DFT results

- AsSbSeTe2, sheet: rSCAN (remark: doubtful) conduction band minimum below the vacuum level 4.19 eV
- ordered Sn0.5Ge0.5S, sheet, keeping the SnGeSe2 lattice: DFT-PBE (remark: doubtful) conduction band minimum below the vacuum level 3.66 eV
- Sn2ZrSSe5, sheet, keeping the TiSn2SSe5 lattice: DFT-PBE (remark: doubtful) conduction band minimum below the vacuum level 5.53 eV
- PbO, sheet: DFT (LDA) conduction band minimum below the vacuum level 2.32 eV
- Bi2MnS4, sheet: WC conduction band minimum below the vacuum level 4.70 eV
- MoS2, sheet: DFT-PBE conduction band minimum below the vacuum level 4.34 eV
- FeAlP2S6, sheet, uniaxial strain of -2.4% parallel to the shortest primitive vector: DFT-PBEsol conduction band minimum below the vacuum level 4.27 eV
- BN, sheet: HSEsol conduction band minimum below the vacuum level 0.92 eV
- GaS, sheet, keeping the GaSe lattice: rev-vdW-DF2 conduction band minimum below the vacuum level 4.80 eV
- GeSe, sheet, under an in-plane biaxial strain of +1.6%: DFT-PBEsol conduction band minimum below the vacuum level 3.55 eV
- Bi2S3, sheet, keeping the Bi2Se3 lattice: HSE06@PBE conduction band minimum below the vacuum level 5.50 eV
- GeWTe3, sheet: DFT-PBEsol conduction band minimum below the vacuum level 4.28 eV
- BiBr3, sheet: DFT-PBEsol conduction band minimum below the vacuum level 4.20 eV
- ordered In0.5Ga0.5S, sheet: DFT (LDA) (remark: doubtful) conduction band minimum below the vacuum level 4.69 eV
- Sn2Pb2S3Te, sheet: SCAN (remark: doubtful) conduction band minimum below the vacuum level 2.76 eV
- PbSnSSe, sheet: hybrid DFT (HSE06) (remark: doubtful) conduction band minimum below the vacuum level 2.39 eV
- SnSb2Te4, sheet: HSE06@PBE conduction band minimum below the vacuum level 4.00 eV
- SnGe5O3Se3, sheet: DFT-PBEsol (remark: doubtful) conduction band minimum below the vacuum level 3.68 eV
- CdBiSbTe4, sheet: DFT (LDA) conduction band minimum below the vacuum level 4.64 eV
- ordered MoS0.5Se1.5, sheet, uniaxial strain of +1.5% parallel to the shortest primitive vector: LAK (remark: doubtful) conduction band minimum below the vacuum level 3.74 eV
- PdPtSe2S2, sheet: DFT-PBE conduction band minimum below the vacuum level 4.30 eV
- ordered As2S1.5Te1.5, sheet: DFT-PBE conduction band minimum below the vacuum level 4.67 eV
- Ga4N3Cl3, sheet, εxx = +2%, other strain components zero, x ∥ shortest lattice vector: PBE+D3(BJ) (remark: doubtful) conduction band minimum below the vacuum level 4.30 eV
- Ge2NBr, sheet: hybrid DFT (HSE06) conduction band minimum below the vacuum level 4.03 eV
- WS2, sheet, under an in-plane biaxial strain of +1%: DFT-PBEsol conduction band minimum below the vacuum level 3.82 eV
- AlCl3, sheet: DFT (LDA) conduction band minimum below the vacuum level 2.52 eV
- BP, sheet: DFT (r2SCAN) conduction band minimum below the vacuum level 4.18 eV
- ZnCl2, sheet, keeping the NiCl2 lattice: DFT-PBEsol conduction band minimum below the vacuum level 2.93 eV
- WSSe, sheet, uniaxial strain of +1% parallel to the shortest primitive vector: HSE06@PBE conduction band minimum below the vacuum level 3.45 eV
- ZrSe2, sheet: DFT-PBE conduction band minimum below the vacuum level 5.19 eV
- Sn3SrO4, sheet: DFT-PBEsol (remark: doubtful) conduction band minimum below the vacuum level 3.62 eV
- BiSbSe3, sheet, under an in-plane biaxial strain of +4.8%: DFT-PBEsol conduction band minimum below the vacuum level 5.68 eV